A surface Zn atom (bonded to 5 O; 2.5 Å below the adsorbate-free surface's top heavy atom) beside reacted AlMe3 (split into C2H6Al (on O) and CH3 (on Ga)) on amorphous InGaZnO₄ with 6.9 OH groups/nm² (coverage 0.86 per nm²) was studied in HSE06 ΔSCF on r2SCAN+rVV10 geometries (remark: its lab check passed, but had no case like this; one small patch, and a learned potential made the glass; the surface is metastable, as it has a lower form; its calibration, in a metal, may not carry over; other products may be lower), where its E_B(Zn 2p3/2) (adsorbate-free surface E_vac = 0, calibrated to one experimental line) equals 1026.04 eV.

Within PBEsol on HSE06 geometries, the complex formed by Si-site C and Si-site Ga (CSi–GaSi) in α-quartz SiO₂ (charge 0, spin 1/2, about C1 symmetry, nucleus: Si with 4 O at 1.61 to 1.62 Å, 3.52 Å from the atom with the most spin) (remark: the isotropic part lacks core polarization) is found to have a ²⁹Si isotropic hyperfine coupling constant of 2.81 MHz and an anisotropic part b of the silicon-29 hyperfine interaction (where A∥ = a + 2b) of -0.53 MHz.

The reaction HfCp(OMe)3 → Hf(C5H5)(OMe)2* + OMe* (HfCp(OMe)3 = (cyclopentadienyl)trimethoxohafnium) on amorphous WO₃ with 4.1 OH/nm² (model of the native oxide on W) (1.46 nm² cell) was studied in optB88-vdW//r2SCAN+rVV10 (remark: r2SCAN+rVV10 missed its lab check on barriers; a lower path may exist; one patch of a glass that a learned potential made; other bonds change too), where its transition-state energy relative to the separated reactants equals -1.59 eV.

Within r2SCAN + SOC, KHg2-type SrAl₂ (r2SCAN structure, axes a < c < b) is found to have a ρ₀λ product along a (constant mean free path approximation) of 35.2 ×10⁻¹⁶ Ω m², a ρ₀λ product along b (constant mean free path approximation) of 83.2 ×10⁻¹⁶ Ω m², a ρ₀λ product along c (constant mean free path approximation) of 64.2 ×10⁻¹⁶ Ω m² and a ρλ product (constant mean free path, from the direction-averaged conductivity) of 53.5 ×10⁻¹⁶ Ω m².

Within HSE06 ΔSCF on r2SCAN+rVV10 geometries, a surface O atom (bonded to 2 Hf, and to C of the adsorbate; 0.8 Å below the adsorbate-free surface's top heavy atom) beside intact adsorbed CF3COOH on hydroxylated m-HfO₂(-111) slab with 2.3 singly coordinated and 2.3 bridge-bonded OH groups per nm² of surface (coverage 0.76 per nm²) (remark: its lab check passed, but had no case like this; at best metastable, as a reacted form is lower; a bond of the surface opens) is found to have an E_B(O 1s) (adsorbate-free surface E_vac = 0, calibrated to one experimental line) of 536.82 eV and an oxygen 1s core-electron binding energy shift (ΔCEBE) from the same level in the substrate of 1.62 eV.

The complex formed by a H interstitial and an O interstitial (Hᵢ–Oᵢ) in corundum (Al₂O₃) (charge -1, atom: Al with 7 O at 1.87 to 2.26 Å, 1.9 Å from the defect) was studied in DFT-r2SCAN, where its ground-state partial charge on aluminum from Bader analysis equals 2.51 e and its change in Al Bader charge relative to the perfect crystal equals 0.00 e.

Within ωB97M-V//r2SCAN+rVV10, the reaction N-H* + Ru(dmpd)2 → N-Ru(dmpd)* + Hdmpd (Ru(dmpd)2 = bis(2,4-dimethylpentadienyl)ruthenium) at a full inhibitor layer of acetic acid (bound by AcOH + NH2* → C2H3O2* + NH3; 4.3 per nm²) on amorphous Si3N4 with 4.3 NH2 and 4.3 NH per nm² (1.16 nm² cell) (remark: not checked against measurements; its edge-sharing tetrahedra may be unusually reactive; one patch of a glass that a learned potential made; the slab has a lower form) is found to have an overall energy change of reaction from isolated reactants to isolated products of 1.53 eV.

N2 on Se's site in free-standing monolayer 2H-WSe2 was studied in dielectric-dependent range-separated hybrid r2SCAN (remark: the same atoms are lower as another defect; such values missed their lab check), where its (+1/0) thermodynamic transition level above the valence band edge equals 0.44 eV, its (+1/0) thermodynamic transition level below the conduction band edge equals 2.14 eV, its absolute (+1/0) transition level (vacuum level = 0) equals -5.33 eV, its (0/-1) thermodynamic transition level above the valence band edge equals 2.38 eV, its (0/-1) thermodynamic transition level below the conduction band edge equals 0.19 eV and its absolute (0/-1) transition level (vacuum level = 0) equals -3.38 eV.

Within optB88-vdW//rev-vdW-DF2, the reaction CH3C(CH2)C(CH3)CH2O* → dmbd* + O* on Ru(10-15) (dmbd: 2,3-dimethylbutadiene) (remark: not checked against measurements) is found to have a reaction energy relative to isolated adsorbed species, without coadsorbate interactions of -1.21 eV.

anatase-phase TiO₂ in which 1 Y and 1 Ta replace Ti atoms in a cell of 16 formula units (lowest arrangement found, stress-free, space group P1, the ideal anatase cell's axes a ≤ b) was studied in PBEsol on r2SCAN+rVV10 geometries (remark: this method missed its lab check), where its ε_∞ along a equals 6.39, its ε^∞_bb equals 6.42 and its high-frequency relative permittivity parallel to the c axis equals 5.87.

Within transition-state theory on RPBE with PBEsol's prefactor, W/Pt(111) (single adatom, B step, triangular microfacet) (remark: the same calculation in r2SCAN+rVV10 missed its lab check on barriers; the adatom is metastable, as it's lower once it enters or rearranges the surface) is found to have an on-terrace surface-diffusion hopping rate per path at 25 °C of 2e+07 s⁻¹, an on-terrace surface-diffusion hopping rate per path at 100 °C of 2.4e+08 s⁻¹, an on-terrace surface-diffusion hopping rate per path at 250 °C of 3.9e+09 s⁻¹ and an on-terrace surface-diffusion hopping rate per path at 400 °C of 1.8e+10 s⁻¹.

Within ωB97X-D3(BJ), gaseous WF5(NH2)⁺ (doublet, cation of: amidopentafluorotungsten) is found to have a charge on the W atom from Hirshfeld population analysis (HPA) of 1.09 e, an algebraically smallest Hirshfeld charge of an individual fluorine atom of -0.11 e, a highest net charge on an individual fluorine atom from Hirshfeld population analysis of -0.06 e, a net Hirshfeld charge on the amido (NH2) group of 0.40 e, an integrated spin density on the W atom (Hirshfeld partitioning) of 0.02 and a lowest Hirshfeld spin population on a single F atom of -0.01.

Si-Si bond cleavage in Si(SiH₃)F₂-SiH₃ (a cluster model of silicon) by HF₂⁻ in aqueous solution (3 further explicit waters, etchant at 1 mol/L, associative path) was studied in ωB97M-V/C-PCM//B3LYP-D4 (remark: this method missed its lab check), where its free energy of the pre-reaction complex with respect to the isolated reactants at 25 °C equals 14.7 kJ mol⁻¹, its Gibbs free energy of the first intermediate (adduct) relative to the separated reactants at 25 °C equals 1.5 kJ mol⁻¹, its ΔG(separated reactants → TS2) for Si–F bond formation with transfer of H at 25 °C equals 36.3 kJ mol⁻¹, its Gibbs free energy change from the separated reactants to the second intermediate, an adduct, at 25 °C equals 31.0 kJ mol⁻¹, its Gibbs energy of the third transition state relative to the separated reactants (Si-Si breaks, 25 °C) equals 66.1 kJ/mol and its relative Gibbs energy of IM3 at 25 °C (bond broken, new group bound to the center, separated reactants = 0) equals 34.7 kJ mol⁻¹.

Within PBE0-D3(BJ)//ωB97X-D3(BJ), the reaction W(CF₃)F₅(g) + e⁻ → W(CF₃)F₄(g) + F⁻(g) (remark: not checked against measurements) is found to have a 0 K thermochemical threshold energy of 1.11 eV.

gaseous IrCp(NCMe) (name: (acetonitrile)(cyclopentadienyl)iridium) was studied in binary-encounter-Bethe (BEB) theory on Hartree-Fock orbitals with an ωB97M-V threshold (remark: not checked against measurements; Hartree-Fock's electronic state may differ from DFT's), where its total electron-impact ionization cross section at 50 eV equals 24.4 Å², its total electron-impact ionization cross section at 70 eV equals 25.4 Å², its total electron-impact ionization cross section at 100 eV equals 24.5 Å², its total electron-impact ionization cross section at 200 eV equals 19.4 Å², its total electron-impact ionization cross section at 500 eV equals 11.3 Å² and its total electron-impact ionization cross section at 1000 eV equals 6.87 Å².

Ni(CH2CHCH) adsorbed on Al/Ni-terminated NiAl(110) precovered with 12.8 Al per nm² (0.94 nm² cell) was studied in r2SCAN+rVV10//rev-vdW-DF2 (remark: the same calculation in rev-vdW-DF2 missed its lab check on clean surfaces), where its formation energy relative to Ni(s), CH₄(g) and H₂(g) equals 2.66 eV and its change in adsorbate binding energy from the clean surface (positive = weakened, negative = strengthened) equals -1.55 eV.

The complex formed by Ge on a lattice site and a Si interstitial (Ge_Si–Siᵢ) in Si (charge -1, spin 1/2, about Cs symmetry, nucleus: Si with 4 Si at 2.34 to 2.36 Å, 5.05 Å from the atom with the most spin, mean of 2 alike) was studied in PBEsol on HSE06 geometries (remark: probably depends on the cell's size; sensitive to the k-mesh; the isotropic part lacks core polarization), where its ²⁹Si isotropic hyperfine coupling constant equals -38.1 MHz and its anisotropic part b of the silicon-29 hyperfine interaction (where A∥ = a + 2b) equals -0.32 MHz.

the gas-phase reaction CrO2(OtBu)2 → CrO2(OtBu) + OtBu was studied in CCSD(T)//PBE0-D3(BJ) (remark: not checked against measurements), where its BDE at 298 K equals 327.3 kJ mol⁻¹.

the decomposition of adsorbed Ru(CH₃C(CH₂)CH₃)F₄ into adsorbed RuF₄ and adsorbed CH₃C(CH₂)CH₃ on the Al-terminated (100) surface of RuAl was studied in harmonic transition-state theory on r2SCAN+rVV10//rev-vdW-DF2 (remark: the same calculation in rev-vdW-DF2 missed its lab check on barriers; only an estimate, as no saddle converged), where its log10 k_fwd (s⁻¹) at 200 °C equals 3.5, its log10 k_fwd (s⁻¹) at 300 °C equals 5.4, its log10 k_fwd (s⁻¹) at 400 °C equals 6.7 and its 300 °C reverse rate constant per site at unit coverages, log10(k/s⁻¹) equals 11.4.

An O atom (bonded to 1 In and 2 Ga; 2.89 Å from the defect) at interstitial H (charge -1; as H on metal; nearest metals In at 1.7 Å, In at 2.0 Å, Ga at 3.2 Å, Ga at 3.5 Å and In at 3.5 Å) in amorphous In-Ga oxide (In:Ga = 1:1) was studied in DFT-r2SCAN (remark: not checked against measurements; a learned potential made the glass; usually not the lowest form at this charge; includes a lasting rearrangement of the glass; without the cell's charged background, about 0.2 eV higher per unit of positive charge; with the core hole its sign may differ), where its initial-state O 1s core-level binding energy shift relative to the O average in the defect-free film equals 0.23 eV and its initial-state ΔBE(O 1s) vs. the same atom without the defect equals -0.05 eV.

gaseous FeCpCl(CO)2 (name: dicarbonylchloro(cyclopentadienyl)iron) was studied in ωB97X-D3(BJ), where its vibrational zero-point energy equals 2.862 eV.

the reactant complex of the gas-phase oxygen transfer Ru(C6H6) + N2O → RuO(C6H6) + N2 (triplet) was studied in PBE0-D3(BJ)//ωB97X-D3(BJ) (ωB97X-V for some structures) (remark: not checked against measurements), where its relative enthalpy at 298 K (vs. separated reactants) equals -66.3 kJ mol⁻¹.

Within B3LYP-D4/C-PCM, the aqueous oxidation of the Ge-H bond of GeH(GeH3)2-H (a cluster model of germanium) by H2O2 (1 further explicit water, etchant at 1 mol/L, one-step oxidation) (remark: this method missed its lab check; B3LYP-D4 and ωB97M-V disagree, so the saddle may be misplaced; ωB97M-V's barriers for Ge and SiGe are far above those from measured etch rates) is found to have an increase in Gibbs energy at 25 °C across the pair of points setting the barrier in ωB97M-V of 112.5 kJ mol⁻¹.

Within r2SCAN+rVV10, P42/nmc tetragonal Hf₀.₅Zr₀.₅O₂ containing 6.25% aluminum and 6.25% tantalum on the metal sites (stress-free, one quasi-random Hf14Zr14Al2Ta2O64 cell) (remark: this method missed its lab check; the tetragonal cell is distorted, and is tetragonal only on average; functionals disagree widely) is found to have a ⟨ε^S⟩, static relative permittivity of 33.0, a lowest principal clamped static permittivity ε^S of 17.1, an intermediate principal component of the static permittivity tensor (clamped) of 37.6 and a largest principal static relative permittivity ε^S of 44.2.